DFT results

| Crystal | Space group | Theory | ΔH_f [eV/atom] | measured |
|---|---|---|---|---|
| monoclinic Zn3BeO4 | Cm, #8 | HSE06 hybrid DFT | -1.77 | - |
| rhombohedral UN | R-3m, #166 | r2SCAN meta-GGA | -1.52 | UN (Fm-3m): formation enthalpy = -294.6 kJ/mol (298 K) |
| orthorhombic NiOsIr | Imm2, #44 | r2SCAN meta-GGA | 0.01 | - |
| monoclinic GaWO4F | C2/c, #15 | r2SCAN meta-GGA | -2.33 | - |
| Ga16BiAs15 | I-43m | r2SCAN meta-GGA | -0.41 | - |
| rhombohedral Na2HfO3 | R-3, #148 | r²SCAN+rVV10 | -2.81 | - |
| orthorhombic Ag31CuS16 | Amm2, #38 | HSEsol | -0.12 | - |
| orthorhombic CaY3ZnInSe8 | Pmc21, #26 | r²SCAN+rVV10 | -1.73 | - |
| cubic Ca3SnS4 | I4132, #214 | r²SCAN+rVV10 | -1.95 | - |
| SrBeF4 | P21/c | r2SCAN meta-GGA | -3.93 | - |
| trigonal NiPt2Be3 | P-3m1, #164 | r2SCAN meta-GGA | -0.68 | - |
| monoclinic Rb2CeS3 | C2/m, #12 | r²SCAN+rVV10 | -1.81 | - |